{"compound": "clean RuAl(110) slab", "system": "surface Ru atom (bonded to 6 Al and 4 Ru, and to F of the adsorbate; level with the adsorbate-free surface's top heavy atom) beside reacted CF (split into C (on Al and Ru) and F (on Al and Ru)), adsorbed at a surface density of 1.00 × 10¹⁴ per cm²", "method": "r2SCAN ΔSCF on r2SCAN+rVV10 geometries", "remark": "its lab check passed, but had no case like this; other products may be lower", "XPS chemical shift of Ru 3d5/2 from the substrate component [eV]": -0.16, "Ru 3d5/2 CLS in the initial-state approximation, relative to the substrate peak [eV]": 0.01, "core-hole screening contribution to the Ru 3d5/2 BE shift relative to the substrate signal [eV]": -0.17}